Computed values

* near-interface oxygen vacancy in a-La$_{2}$O$_{3}$/a-HfO$_{2}$, d = 4.3 Å from interface 1 into a-HfO$_{2}$, local coordination 3 × Hf: DFT-r2SCAN (remark: one site in one model; the same calculation in HSE06 missed its lab check) trap energy E$_{T}$ − E$_{V}$ for the +1/0 transition, with respect to the a-La$_{2}$O$_{3}$ valence band 2.52 eV
* near-interfacial V_O defect with one F atom added, a-La$_{2}$O$_{3}$ on a-SiO$_{2}$, z = 1.8 Å into amorphous La$_{2}$O$_{3}$, with z = 0 at interface 1: HISS (remark: one site in one model; a metastable level in HSE06; includes a wider rearrangement of the stack; involves a charge at which the stack's own anions bond to each other; an unsure charge correction; the same calculation in HSE06 missed its lab check) trap energy E$_{T}$ − E$_{V}$ for the +3/+2 transition, with respect to the a-La$_{2}$O$_{3}$ valence band 2.51 eV